## AlAs (aluminum arsenide) (space group I-4m2, tetragonal), neutral copper in an interstitial position (Cu_i), in-plane strain: +1.5% biaxial, plane: (001), cell size: 32 atoms, μ_As at the As-rich limit
SCAN results
remark: doubtful: it includes the strain energy of another functional's geometry
E_form: 2.17 eV

## Ga2In2P3As (space group Pmm2, orthorhombic), neutral indium vacancy (V_In) (next to 2 As and 2 P), 32-atom cell, μi = μi(pure element)
DFT-PBEsol results
E_form: 3.21 eV